A defect pair of Mg incorporated on the Al sublattice and Cl incorporated on the O sublattice (MgAl–ClO) in corundum (aluminium oxide) (charge +1, spin 1/2, about C1 symmetry, nucleus: Al with 5 O at 1.77 to 2.02 Å and 1 Cl at 2.26 Å, 2.02 Å from the atom with the most spin) was studied in PBEsol on HSE06 geometries (remark: this charge is never the stable one; the isotropic part lacks core polarization), where its isotropic ²⁷Al hyperfine coupling a equals -8.53 MHz and its axial ²⁷Al hyperfine coupling b (A∥ = a + 2b) equals 0.49 MHz. Within ωB97M-V/C-PCM//B3LYP-D4, SiF3–OSiH3 + H2O (aqueous Si–O cleavage, SiO2 cluster model) (associative route in pure H₂O, 2 explicit waters in addition to the reactants) (remark: this method missed its lab check) is found to have a Gibbs energy barrier at 25 °C (largest rise from the reactants or any minimum reached first) of 35.2 kJ/mol and a log10 of the Eyring rate per bond in s⁻¹ (25 °C, in pure water) of 6.6. Within r²SCAN+rVV10, the reaction O-VOCl2* + H2O + H2O → O-VOCl(OH)* + HCl + H2O (co-reactant's ligand exchange; following O-H* + VOCl3 → O-VOCl2* + HCl; the grafted V is bonded to one O of the surface) on α-cristobalite SiO2(101) with single silanols (one OH per surface Si) at 4.9 per nm² (1.63 nm² surface cell) (remark: not checked against measurements) is found to have a co-adsorption energy of both molecules before reaction (negative if bound) of -1.28 eV, a reaction energy (from the separated reactants to the separated products) of 0.06 eV, a reaction energy (from the separated reactants to the adsorbed products, before desorption) of -0.71 eV and a desorption energy of both gaseous products of 0.78 eV. An unsupported (11-20) film with a thickness of 1.13 nm, made of hexagonal molybdenum monophosphide (MoP) (space group P-6m2) (7 atomic planes, ordered array of 5.6 H adatoms per nm² on the upper surface) was studied in RPBE on rescaled r²SCAN geometries (remark: functionals differ widely on its moments), where its density of states at the Fermi level (per atom of the conductor) equals 0.742 states/(eV atom). Within HSE06 on r²SCAN geometries, an O atom (bonded to 1 In, 1 Ga and 2 Zn; 2.82 Å from the defect) at an O vacancy holding one H (charge -1; as H on metal; the missing O was bonded to 1 Ga and 2 Zn; nearest metals Ga at 1.6 Å, Zn at 1.7 Å, Zn at 2.3 Å, Zn at 3.1 Å and Zn at 3.2 Å) in amorphous indium gallium zinc oxide with an atomic ratio of In:Ga:Zn = 1:1:4 (remark: such values missed their lab check; a learned potential made the glass; metals trap two of the electrons, and in HSE06 such forms are almost never as stable as charge +1; the sign means little, as η is near 1) is found to have a quadrupole coupling C_Q of ¹⁷O of -2.71 MHz. Within r²SCAN molecular dynamics, one impact of a neutral 50 eV Xe atom on pristine Si(100) in the p(2×2) asymmetric-dimer structure (incident perpendicular to a 0 K slab, targeted 0.1 Å from the uppermost Si atom, undeflected path passing 0.10 Å from a top Si atom and 1.82 Å from one 1.4 Å below the top) (remark: the slab is thin for this impact; one trajectory, not a mean) is found to have a kinetic energy of the atoms that stay (at the run's end, after 546 fs) of 7.07 eV, a gain in potential energy (at the run's end, after 546 fs) of 22.66 eV and an energy carried off by the damping that stands for the surrounding solid (at the run's end, after 546 fs) of 19.90 eV. the pre-reactive complex for the silylation reaction MoF5 + SiH2Cl2 → Mo(SiHCl2)F4 + HF in the gas phase (spin doublet) was studied in ωB97X-D3(BJ), where its H-F distance (bond that the reaction forms) equals 2.65 Å and its H-F Mayer bond order (bond that the reaction forms) equals 0.00. Within DD-RSH-CAM, Pd on Dy's site in Dy2O3 (space group Ia-3) (on the 8a site with 6 O neighbours at a mean 2.28 Å) (remark: a charge may not be stable) is found to have a zero phonon line (electron capture at charge 0) of 3.65 eV, a relaxation energy (electron capture at charge 0) of 1.62 eV, a mean phonon energy (electron capture at charge 0) of 66 meV, a lower bound on the Huang Rhys factor (electron capture at charge 0) of 24.7, a classical barrier to nonradiative capture (electron capture at charge 0) of 0.63 eV and an emission peak if radiative (electron capture at charge 0) of 2.03 eV. Within ωB97X-D3(BJ), the product complex of the gas-phase ligand exchange PtF6 + In(CH3)3 → Pt(CH3)F5 + In(CH3)2F (triplet) is found to have a In-F distance (bond that the reaction forms) of 1.94 Å and a In-F Mayer bond order (bond that the reaction forms) of 0.89. a near-interfacial C_i defect in the SiO2-on-4H-SiC(1-100) structure (0.9 Å into the 4H-SiC from interface 1, bonded to 3 C at charge +2, bonded to 3 C + 1 Si at charge -2) was studied in TASK (remark: one site in one model; includes a wider rearrangement of the stack; the defect moves or rebonds away from this site; the same calculation in HSE06 missed its lab check), where its transition level above valence band of 4H-SiC (+2/+1) equals 0.21 eV, its transition level above valence band of 4H-SiC (+1/0) equals 1.55 eV and its transition level above valence band of 4H-SiC (0/-1) equals 2.68 eV. A Ga atom (bonded to 5 O at 1.87 to 2.06 Å) in amorphous indium gallium zinc oxide with an atomic ratio of In:Ga:Zn = 2:1:3 (quenched, defect-free, sample ID 6) was studied in r²SCAN with semicore states (remark: such values missed their lab check; a learned potential made the glass), where its quadrupole coupling C_Q of ⁷¹Ga equals -13.6 MHz. The etch step *TiF2 + HF(g) → *TiF2-F + H (on 1 O) (HF splitting its H-F bond) on fluorinated anatase TiO2(101), with 5.2 terminal F and 5.2 bridging F per nm² (1.16 nm² cell) was studied in transition-state theory on r²SCAN+rVV10 (remark: not checked against measurements), where its log10 of the rate of crossing the barrier in s⁻¹ (from the gas at 1 Torr, per free site, 25 °C) equals -11.3, its log10 of the rate of crossing the barrier in s⁻¹ (from the gas at 1 Torr, per free site, 250 °C) equals -5.6, its log10 of the rate of crossing the barrier in s⁻¹ (from the gas at 1 Torr, per free site, 600 °C) equals -2.5, its log10 of the rate constant of crossing the barrier in s⁻¹ (from the adsorbed state, 25 °C) equals -5.5 and its log10 of the rate constant of crossing the barrier in s⁻¹ (from the adsorbed state, 250 °C) equals 1.7. Within optB86b-vdW, a bilayer of GaSe-type Ga2SSe (Se-Ga-Ga-S from the bottom) on GaSe sliding from AbbA BaaB to AbbA CbbC stacking (sites labeled bottom to top, uppercase for anions and lowercase for cations, strained to the same lattice parameter) (remark: not checked against measurements; sensitive to the choice of valence shells) is found to have an interlayer binding energy (in AbbA BaaB stacking) of 18.76 meV/Å², a sliding barrier (out of AbbA BaaB stacking) of 13.44 meV per unit cell, a sliding barrier per area (out of AbbA BaaB stacking) of 1.118 meV/Å², a sliding barrier (out of AbbA CbbC stacking) of 13.43 meV per unit cell and a peak interlayer shear stress (out of AbbA BaaB stacking) of 254 MPa. solid Os(C10H16)(cod) (C10H16 has SMILES C=C[CH-]CCC(C)=C([CH2-])C) (molecular crystal, space group Pbca, 8 formula units per primitive cell, hypothetical packing copied from the Ru analogue) was studied in rev-vdW-DF2, where its mean Os-C bond length equals 2.228 Å, its shortest intermolecular C-H contact equals 2.66 Å, its shortest intermolecular H-H contact equals 2.13 Å and its shortest intermolecular C-C contact equals 3.51 Å. the gas-phase protolysis Si(CH3)(OCH3)3 + CH3OH → Si(OCH3)4 + CH4 was studied in transition-state theory with Eckart tunneling on ωB97M-V//ωB97X-D3(BJ) (remark: this method missed its lab check on rates), where its log10 of the rate constant in cm³ molecule⁻¹ s⁻¹ (100 °C, high-pressure limit) equals -38.1, its log10 of the rate constant in cm³ molecule⁻¹ s⁻¹ (200 °C, high-pressure limit) equals -33.4, its log10 of the rate constant in cm³ molecule⁻¹ s⁻¹ (300 °C, high-pressure limit) equals -30.3 and its log10 of the rate constant in cm³ molecule⁻¹ s⁻¹ (400 °C, high-pressure limit) equals -28.0. Within DD-PBE0 on HSE06 geometries, a defect pair of In incorporated on the Hf sublattice and C incorporated on the O sublattice (InHf–CO) in monoclinic hafnium dioxide (charge 0, spin 1/2, on the O site with 3 Hf at a mean 2.08 Å, about C1 symmetry, nucleus: O with 3 Hf at 2.13 to 2.18 Å and 1 In at 2.42 Å, 2.87 Å from the atom with the most spin) (remark: the sign means little, as η is near 1) is found to have a quadrupole coupling eQVzz/h of ¹⁷O of -0.53 MHz. the gas-phase oxidative addition Ru(PhEt) + H2S → RuH(PhEt)(SH) (PhEt: ethylbenzene) was studied in r²SCAN-D4//ωB97X-D3(BJ) (ωB97X-V for some structures) (remark: the same calculation in ωB97M-V missed its lab check on activation energies; spin-contaminated), where its activation enthalpy at 298 K (from separated reactants, singlet path) equals -74.4 kJ/mol. Within hybrid DFT (HSE06), N_O near the a-HfO2/a-InGaZn4O7 interface (site with 1 Ga, 1 In and 2 Zn neighbors in amorphous InGaZn4O7, 6.5 Å away from interface 2) (remark: one site in one model; a metastable level; the glass itself may hold the carrier; includes a wider rearrangement of the stack; not converged with the cell's size; an unsure charge correction; this method missed its lab check) is found to have a transition level above valence band of amorphous HfO2 (+3/+2) of 1.86 eV and a transition level below conduction band of amorphous HfO2 (+3/+2) of 3.70 eV. Within RPBE//rev-vdW-DF2, the reaction BH3* → BH2* + H* on Mo(321) precovered with 3.0 (CH3)3CN per nm² (1.67 nm² cell) (remark: the layer rearranges into a lower form than its reference; the layer has a lower arrangement that the search missed; counts from the reactant's rearranged layer; the search may have missed a lower arrangement of the layer) is found to have an activation barrier from the adsorbed reactant of 0.02 eV and a reverse activation barrier from the separately adsorbed products of 0.75 eV. Within DFT (r2SCAN), the complex of off-centre C_Ni with one H interstitial in orthorhombic nickel monosilicide (NiSi) (space group Pnma) (MnP prototype, 96-site cell, d = 3.95 Å, non-overlapping host neighbour shells, C neighbours: 4 Si + 1 Ni, H neighbours: 3 Ni + 1 Si) is found to have a change in the relaxation volume on pairing of 0.1 Å³, a largest displacement of a host atom of 0.58 Å, a Bader charge of C of -2.60 e, a shortest C-Si distance of 1.88 Å, a displacement of C off the lattice site of 0.94 Å and a Bader charge of H of -0.22 e. a lone Co adatom at a step of Pt(100) whose edge runs along a close-packed row was studied in transition-state theory on RPBE with r²SCAN+rVV10's prefactor (remark: the same calculation in r2SCAN+rVV10 missed its lab check on barriers), where its rate per path of descending the step by a hop (25 °C) equals 0.00035 s⁻¹, its rate per path of descending the step by a hop (100 °C) equals 0.61 s⁻¹, its rate per path of descending the step by a hop (250 °C) equals 3000 s⁻¹ and its rate per path of descending the step by a hop (400 °C) equals 340000 s⁻¹. Within LAK on r²SCAN geometries, a Zn atom (bonded to 4 O; 3.65 Å from the defect) at an O vacancy holding two H (charge +2; as one H on metal and a hydroxyl; the missing O was bonded to 4 Zn; nearest metals Zn at 1.7 Å, Zn at 2.0 Å, Zn at 2.2 Å, Zn at 2.6 Å and In at 3.1 Å) in amorphous In-Zn oxide (In:Zn = 1:5) (remark: such values missed their lab check; a learned potential made the glass; includes a lasting rearrangement of the glass) is found to have a quadrupole coupling C_Q of ⁶⁷Zn of 14.4 MHz. Within RPBE//rev-vdW-DF2, splitting of chemisorbed SiF3CH3 into adsorbed SiF2CH3 and a fluorine adatom on Si-terminated Mo5Si3(110) (remark: not checked against measurements) is found to have a reaction energy (each species adsorbed separately) of 0.24 eV. Within rev-vdW-DF2, Al(CH3CH(CH2)CH3)2* + CuI* → Al(CH3CH(CH2)CH3)2I* + Cu* on Al/Cu-terminated η2-CuAl(001), axes b < c < a is found to have a Cu-I distance in the transition state (breaking bond) of 3.38 Å, a Al-I distance in the transition state (forming bond) of 4.01 Å, a magnitude of the transition state's imaginary frequency (rigid slab) of 11 cm-1, a net Bader charge on the adsorbate in the transition state of -0.91 e and a zero-point correction to the forward barrier of -0.04 eV. gaseous AsH(NEtMe)2 (name: bis(ethylmethylamino)arsine) was studied in binary-encounter-Bethe (BEB) theory on G0W0 levels//ωB97X-D3(BJ) (remark: this method missed its lab check), where its peak total electron-impact ionization cross section equals 27.7 Å². Within harmonic transition-state theory on optB88-vdW//rev-vdW-DF2, the elementary step SiCl2F* → SiCl2* + F* at the Si/Ti-terminated (0001) surface of Ti5Si3 (remark: the same calculation in rev-vdW-DF2 missed its lab check on barriers; the program warned about an electronic state; the barrier may be too low, as DFT didn't follow the whole path) is found to have a log10 of the forward rate constant in s⁻¹ (200 °C) of 5.9, a log10 of the forward rate constant in s⁻¹ (300 °C) of 7.1, a log10 of the forward rate constant in s⁻¹ (400 °C) of 8.0 and a log10 of the backward rate constant in s⁻¹ (300 °C, per site at unit coverages) of -3.0. Within PBEsol on r²SCAN geometries, a Fe interstitial defect (Fe_i) in tetragonal tantalum metal (Ta) (space group P42/mnm) (remark: not checked against measurements) is found to have a solution energy (against bulk Fe) of 1.27 eV. A defect pair of Si incorporated on the Ge sublattice and Al incorporated on the Ge sublattice (SiGe–AlGe) in quartz-type germanium oxide (charge 0, spin 1/2, about C1 symmetry, nucleus: O with 1 Ge at 1.82 Å and 1 Al at 1.87 Å, with the most spin) was studied in r²SCAN on HSE06 geometries (remark: HSE06, which gave the structure, may spread the hole too far), where its quadrupole coupling eQVzz/h of ¹⁷O equals -9.54 MHz and its net spin on the atom (in its Voronoi cell) equals 0.681 electrons. diffusion of the N vacancy along the Σ7 (321)[-111] symmetric tilt grain boundary in rock-salt TiN was studied in DFT-PBEsol (remark: not checked against measurements), where its segregation energy from the same defect in bulk TiN (negative if bound) equals -0.46 eV. an O vacancy with added H near the interface of amorphous La2O3 on amorphous SiO2 (6.0 Å into the amorphous SiO2 from interface 1) was studied in hybrid DFT (HSE06) (remark: one site in one model; this method missed its lab check), where its isotropic Si-29 hyperfine coupling of the atom with the most spin (charge state 0) equals -1089.2 MHz. Within DFT (r2SCAN), a defect pair of O incorporated on the P sublattice and Mg incorporated on the Ga sublattice (OP–MgGa) in 3C-gallium(III) phosphide (charge -2, atom: Mg with 1 O at 1.98 Å, 3 P at 2.58 to 2.63 Å and 1 Ga at 2.88 Å, part of the defect) is found to have a Bader charge of Mg (ground state) of 1.59 e. An ordered monolayer of the carboxylic acid C12H24O2 (R-COOH → RCOO* + H*, R = undecyl, H* on a surface anion) on pristine AlN(10-10) (2-molecule cell, 2.59 molecules/nm²) was studied in rev-vdW-DF2, where its number of gauche bonds in the tails equals 0 per cell, its mean number of bonds to the surface equals 2 per molecule and its mean bond length from the molecule's O to the surface's Al equals 1.88 Å.